Computed values

* HfO2 (Pca21), Sr on Hf's site next to Y on Hf's site, charge 0, spin 1/2, about C1 symmetry, nucleus: Hf with 7 O at 2.02 to 2.25 Å, 4.39 Å from the atom with the most spin: PBEsol on HSE06 geometries (remark: a lower, rearranged state exists; the electron may be partly the host's own; the isotropic part lacks core polarization) Hf-177 isotropic HFCC 2.33 MHz, axial part (A∥ − A_iso)/2 of the ¹⁷⁷Hf hyperfine tensor 3.01 MHz